According to HSE06, TiNbSi₂As₂ in P4mm (remark: without LO-TO splitting) has an ω_max(Γ) of 427 cm^-1. At the PBEsol level, Ba₂HgTe₂F₂ in P-4m2 shows a formation energy per atom of -2.24 eV atom⁻¹.